{"compound": "Fe5Co6Si", "space_group": "Immm", "method": "r²SCAN+DMFT at 600 K with a fixed double counting", "resistivity's change with a tenth of the assumed scattering rate [%]": 6, "paramagnet's power factor at 600 K by DMFT [μW/(cm K²)]": 1.8, "paramagnet's electronic thermal conductivity at 600 K by DMFT [W/(m K)]": 12.2}
{"compound": "Mn8Rh", "space_group": "I4/mmm", "method": "r²SCAN+DMFT at 600 K with a fixed double counting", "resistivity's change with a tenth of the assumed scattering rate [%]": 3, "paramagnet's power factor at 600 K by DMFT [μW/(cm K²)]": 0.0, "paramagnet's electronic thermal conductivity at 600 K by DMFT [W/(m K)]": 10.4}
{"compound": "TbV2Fe10", "space_group": "Immm", "method": "r²SCAN+DMFT at 600 K with a fixed double counting", "resistivity's change with a tenth of the assumed scattering rate [%]": 7, "paramagnet's electronic thermal conductivity at 600 K by DMFT [W/(m K)]": 15.0}
{"compound": "Mn2Ga3", "space_group": "P4132", "system": "double counting: fixed, bands: r2scan, kelvin: 600", "method": "r²SCAN+DMFT at 600 K with a fixed double counting", "resistivity's change with a tenth of the assumed scattering rate [%]": 1, "paramagnet's power factor at 600 K by DMFT [μW/(cm K²)]": 0.1, "paramagnet's electronic thermal conductivity at 600 K by DMFT [W/(m K)]": 7.4}
{"compound": "Fe5Ni4", "space_group": "I4/mmm", "method": "r²SCAN+DMFT at 600 K with a fixed double counting", "resistivity's change with a tenth of the assumed scattering rate [%]": 4, "paramagnet's power factor at 600 K by DMFT [μW/(cm K²)]": 0.0, "paramagnet's electronic thermal conductivity at 600 K by DMFT [W/(m K)]": 17.1}
{"compound": "Fe15GaGe4", "space_group": "R-3m", "system": "double counting: fixed, bands: r2scan, kelvin: 600", "method": "r²SCAN+DMFT at 600 K with a fixed double counting", "resistivity's change with a tenth of the assumed scattering rate [%]": 4, "paramagnet's power factor at 600 K by DMFT [μW/(cm K²)]": 1.1, "paramagnet's electronic thermal conductivity at 600 K by DMFT [W/(m K)]": 8.5}
{"compound": "Mn7Pt9", "space_group": "I4/mmm", "method": "r²SCAN+DMFT at 600 K with a fixed double counting", "resistivity's change with a tenth of the assumed scattering rate [%]": 23, "paramagnet's power factor at 600 K by DMFT [μW/(cm K²)]": 3.5, "paramagnet's electronic thermal conductivity at 600 K by DMFT [W/(m K)]": 15.4}
{"compound": "Fe3GaN", "space_group": "R-3m", "method": "r²SCAN+DMFT at 600 K with a fixed double counting", "resistivity's change with a tenth of the assumed scattering rate [%]": 13, "paramagnet's power factor at 600 K by DMFT [μW/(cm K²)]": 0.0, "paramagnet's electronic thermal conductivity at 600 K by DMFT [W/(m K)]": 9.5}
{"compound": "MAB phase manganese aluminum boride", "space_group": "Cmmm", "method": "r²SCAN+DMFT at 600 K with a fixed double counting", "resistivity's change with a tenth of the assumed scattering rate [%]": 55}
{"compound": "Mn3Co4Si", "space_group": "I4/mmm", "system": "j: 0.88, double counting: fixed, bands: r2scan, kelvin: 600", "method": "r²SCAN+DMFT at 600 K with J = 0.88 eV and a fixed double counting", "resistivity's change with a tenth of the assumed scattering rate [%]": 9, "paramagnet's power factor at 600 K by DMFT [μW/(cm K²)]": 1.1, "paramagnet's electronic thermal conductivity at 600 K by DMFT [W/(m K)]": 8.9}
{"compound": "CrMn4Co10Ga5", "space_group": "R-3m", "method": "r²SCAN+DMFT at 600 K with a fixed double counting", "resistivity's change with a tenth of the assumed scattering rate [%]": 6, "paramagnet's power factor at 600 K by DMFT [μW/(cm K²)]": 0.2, "paramagnet's electronic thermal conductivity at 600 K by DMFT [W/(m K)]": 7.4}
{"compound": "YCoGe", "space_group": "Pnma", "method": "r²SCAN+DMFT at 600 K with a fixed double counting", "resistivity's change with a tenth of the assumed scattering rate [%]": 82}
{"compound": "Heusler Co2MnSb", "method": "r²SCAN+DMFT at 600 K with a fixed double counting", "resistivity's change with a tenth of the assumed scattering rate [%]": 29, "paramagnet's power factor at 600 K by DMFT [μW/(cm K²)]": 8.3, "paramagnet's electronic thermal conductivity at 600 K by DMFT [W/(m K)]": 9.1}
{"compound": "Fe3Ni13", "space_group": "Im-3m", "method": "r²SCAN+DMFT at 600 K with a fixed double counting", "resistivity's change with a tenth of the assumed scattering rate [%]": 23, "paramagnet's electronic thermal conductivity at 600 K by DMFT [W/(m K)]": 22.4}
{"compound": "Co5Al6", "space_group": "Immm", "method": "r²SCAN+DMFT at 600 K with a fixed double counting", "resistivity's change with a tenth of the assumed scattering rate [%]": 86}
{"compound": "Fe3Co4Ga", "space_group": "P4/mmm", "method": "r²SCAN+DMFT at 600 K with a fixed double counting", "resistivity's change with a tenth of the assumed scattering rate [%]": 6, "paramagnet's power factor at 600 K by DMFT [μW/(cm K²)]": 0.5, "paramagnet's electronic thermal conductivity at 600 K by DMFT [W/(m K)]": 11.6}
{"compound": "TiTa2O6", "space_group": "P-1", "method": "r²SCAN+DMFT at 600 K", "resistivity's change with a tenth of the assumed scattering rate [%]": 73}
{"compound": "6H-barium ruthenate", "space_group": "P6_3/mmc", "method": "r²SCAN+DMFT at 600 K", "resistivity's change with a tenth of the assumed scattering rate [%]": 21, "paramagnet's electronic thermal conductivity at 600 K by DMFT [W/(m K)]": 4.3}
{"compound": "D019 Fe3Ge", "space_group": "P6_3/mmc", "system": "j: 1.05, double counting: fixed, bands: r2scan, kelvin: 600", "method": "r²SCAN+DMFT at 600 K with J = 1.05 eV and a fixed double counting", "resistivity's change with a tenth of the assumed scattering rate [%]": 3, "paramagnet's power factor at 600 K by DMFT [μW/(cm K²)]": 0.2, "paramagnet's electronic thermal conductivity at 600 K by DMFT [W/(m K)]": 10.0}
{"compound": "hexagonal Mn3Ge", "space_group": "P6_3/mmc", "method": "r²SCAN+DMFT at 600 K with a fixed double counting", "resistivity's change with a tenth of the assumed scattering rate [%]": 1, "paramagnet's power factor at 600 K by DMFT [μW/(cm K²)]": 0.1, "paramagnet's electronic thermal conductivity at 600 K by DMFT [W/(m K)]": 8.3}
{"compound": "Cu2MnSn", "space_group": "Fm-3m", "method": "r²SCAN+DMFT at 600 K with a fixed double counting", "resistivity's change with a tenth of the assumed scattering rate [%]": 5, "paramagnet's power factor at 600 K by DMFT [μW/(cm K²)]": 0.6, "paramagnet's electronic thermal conductivity at 600 K by DMFT [W/(m K)]": 10.5}
{"compound": "MnCoGe", "space_group": "P6_3mc", "system": "j: 1.2, double counting: fixed, bands: r2scan, kelvin: 600", "method": "r²SCAN+DMFT at 600 K with J = 1.2 eV and a fixed double counting", "resistivity's change with a tenth of the assumed scattering rate [%]": 26, "paramagnet's power factor at 600 K by DMFT [μW/(cm K²)]": 0.5, "paramagnet's electronic thermal conductivity at 600 K by DMFT [W/(m K)]": 11.4}
{"compound": "HfCoSn", "space_group": "P-62m", "method": "r²SCAN+DMFT at 600 K with a fixed double counting", "resistivity's change with a tenth of the assumed scattering rate [%]": 84}
{"compound": "BiIrO4", "space_group": "P2_1/c", "method": "r²SCAN+DMFT at 600 K", "resistivity's change with a tenth of the assumed scattering rate [%]": 61}